Computed values

SrCoPO2 (P4/mmm) by revPBE (remark: doubtful: it includes the strain energy of another functional's geometry) → E_f -0.63 eV per atom
Cd2PCl, two-dimensional structure, in-plane uniaxial ε = +1.6%, ⊥ shortest lattice translation by PBE+D3 (remark: doubtful) → ionization energy 4.45 eV